DFT results

Ca$_{2}$PdIn (P4/mmm, tetragonal), In-site Hg (Hg$_\text{In}$), 1/8 substitution | HSE06 hybrid DFT | density of states within about 0.4 eV of the Fermi level 0.417 states/eV per atom
Ba$_{4}$In$_{4}$As$_{3}$P (Pm, monoclinic) | DFT-LDA | density of states within about 0.4 eV of the Fermi level 0.218 states/eV per atom
Mg2HfPd9 (P4/mmm), neutral Pd-on-Mg antisite, 48-atom cell | r2SCAN+SOC | density of states within about 0.4 eV of the Fermi level 0.733 states/eV per atom
IrAl6Si2 (P31m) | WC (remark: doubtful) | density of states within about 0.4 eV of the Fermi level 0.271 states/eV per atom
Mn5Si3-type Y$_{5}$Si$_{3}$, Si-site Sb (Sb$_\text{Si}$), 1/12 substitution | HSE12s | density of states within about 0.4 eV of the Fermi level 0.487 states/eV per atom
LaRh$_{6}$Sn$_{4}$ (P$\bar{6}$m2, hexagonal) | HSEsol | density of states within about 0.4 eV of the Fermi level 0.329 states/eV per atom
Co$_{2}$FeAl (I4/mmm, tetragonal) | DFT (PBEsol) | density of states within about 0.4 eV of the Fermi level 0.450 states/eV per atom | spin polarisation near the Fermi level -2.59 % | shear modulus (Hill average) 109.6 GPa | Young's modulus (Hill average) 279.9 GPa | elastic constant C11 386.8 GPa | elastic constant C12 73.82 GPa
V2NAs (P63/mmc), Nb substituting for V, 1 in 16 | r2SCAN meta-GGA | density of states within about 0.4 eV of the Fermi level 0.761 states/eV per atom
Mg$_{7}$Sc (Fm$\bar{3}$m, cubic), neutral Mg interstitial (Mg$_\text{i}$), cell size N$_{atoms}$ = 64 | HSE06 hybrid DFT | density of states within about 0.4 eV of the Fermi level 0.571 states/eV per atom
TaNbN (P-3m1) | r2SCAN-L | density of states within about 0.4 eV of the Fermi level 0.452 states/eV per atom
HfMoPt$_{4}$Si$_{6}$ (Pm, monoclinic), Si-site Ga (Ga$_\text{Si}$) (next to 2 Hf, 2 Mo and 2 Pt), 1/12 substitution | DFT (PBEsol) | density of states within about 0.4 eV of the Fermi level 0.321 states/eV per atom
TiMn3 (P3m1) | vdW-DF2 | density of states within about 0.4 eV of the Fermi level 1.357 states/eV per atom | spin polarisation near the Fermi level -1.19 % | largest spin moment on one atom 2.385 μB
VIr$_{3}$ (Pm$\bar{3}$m, cubic) | HSE06 hybrid DFT | density of states within about 0.4 eV of the Fermi level 0.356 states/eV per atom
CaRhFeAs$_{2}$ (F222, orthorhombic) | optB86b-vdW | density of states within about 0.4 eV of the Fermi level 0.636 states/eV per atom
CaCuO$_{2}$ (P4/mmm, tetragonal), Ca-site Zr (Zr$_\text{Ca}$), 1/8 substitution | r2SCAN+D3(BJ)+SOC | density of states within about 0.4 eV of the Fermi level 0.160 states/eV per atom
Y$_{8}$Si$_{3}$Te$_{3}$Se (R$\bar{3}$m, rhombohedral), neutral H interstitial defect (H$_\text{i}$), cell size N$_{atoms}$ = 30 | HSE06 hybrid DFT | density of states within about 0.4 eV of the Fermi level 0.304 states/eV per atom
CaMg$_{3}$Al$_{8}$ (P3m1, trigonal) | HSE12 | density of states within about 0.4 eV of the Fermi level 0.361 states/eV per atom
Ag$_{3}$Cu$_{2}$ (P4/mmm, tetragonal), Ag-site Cd (Cd$_\text{Ag}$) (next to 12 Ag), 1/24 substitution | r2SCAN+rVV10 | density of states within about 0.4 eV of the Fermi level 0.268 states/eV per atom
CuAl2-type Ta$_{2}$Ni, Ni-site Au (Au$_\text{Ni}$), 1/8 substitution | HSE06 hybrid DFT | density of states within about 0.4 eV of the Fermi level 0.635 states/eV per atom
Ta$_{4}$MoCr (P4/mmm, tetragonal), neutral Mo vacancy (V$_\text{Mo}$), cell size N$_{atoms}$ = 24 | DFT (PBEsol) | density of states within about 0.4 eV of the Fermi level 0.966 states/eV per atom
Sr$_{5}$Ga$_{2}$Bi (I4/mcm, tetragonal), Ga-site Sn (Sn$_\text{Ga}$) (site 2 of 2), 25% Sn doping | BLYP | density of states within about 0.4 eV of the Fermi level 0.742 states/eV per atom
TiNi$_{2}$Cu (Pmmn, orthorhombic) | vdW-DF3-opt1 | density of states within about 0.4 eV of the Fermi level 0.564 states/eV per atom
MgPtPdAg (Pmmm, orthorhombic), neutral Ag on the Pt site (Ag$_\text{Pt}$), cell size N$_{atoms}$ = 32 | r2SCAN-L | density of states within about 0.4 eV of the Fermi level 0.346 states/eV per atom
Au3Cu7Ga4 (P-1), neutral Au-on-Ga antisite (next to 4 Au and 6 Cu), 28-atom cell | r2SCAN meta-GGA | density of states within about 0.4 eV of the Fermi level 0.283 states/eV per atom
Ca$_{2}$ZnGa$_{7}$ (P$\bar{4}$m2, tetragonal) | TASK | density of states within about 0.4 eV of the Fermi level 0.185 states/eV per atom
La$_{8}$P$_{3}$NS$_{3}$ (R$\bar{3}$m, rhombohedral), P-site Te (Te$_\text{P}$), 1/6 substitution | r2SCAN meta-GGA | density of states within about 0.4 eV of the Fermi level 0.609 states/eV per atom
Nb$_{2}$Mo$_{3}$ (R$\bar{3}$m, rhombohedral), neutral B interstitial defect (B$_\text{i}$), cell size N$_{atoms}$ = 35 | WC | density of states within about 0.4 eV of the Fermi level 0.573 states/eV per atom
Sn5Ge6Si5 (P3m1), neutral Ge vacancy (site 1 of 6), 64-atom cell | DFT (PBEsol) | density of states within about 0.4 eV of the Fermi level 0.171 states/eV per atom
TaNb$_{3}$VN$_{5}$ (Amm2, orthorhombic), neutral Ta vacancy (Vac$_\text{Ta}$), cell size N$_{atoms}$ = 50 | WC | density of states within about 0.4 eV of the Fermi level 0.237 states/eV per atom | spin polarisation near the Fermi level 1.93 % | net spin moment of the cell 0.678 μB | largest spin moment on one atom 0.315 μB
tetragonal Nb$_{4}$N$_{3}$, Nb-site Ce (Ce$_\text{Nb}$) (4-fold site), 12.5% Ce doping | optB88-vdW | density of states within about 0.4 eV of the Fermi level 0.672 states/eV per atom
TiW (Pmmn, orthorhombic) | DFT (PBEsol) | density of states within about 0.4 eV of the Fermi level 1.215 states/eV per atom
La4PoTe3 (Pm-3m), neutral Te vacancy, 32-atom cell | v2-sregTM | density of states within about 0.4 eV of the Fermi level 0.746 states/eV per atom